Computed values

| compound | case | method | remark | formation energy with Fermi level at valence band top (charge +1) [eV] | formation energy with Fermi level at valence band top (charge -1) [eV] | formation energy with Fermi level in mid gap [eV] |
|---|---|---|---|---|---|---|
| bixbyite diindium trioxide | Pb_In defect, 24d Wyckoff site, 6 O neighbors at an average of 2.19 Å, most favourable growth conditions, Δμ_Pb = -1.39 eV and Δμ_In = -2.98 eV relative to the elemental phases | r2SCAN with HSE06 band edges | not checked against measurements | -1.68 | 4.01 | -0.38 |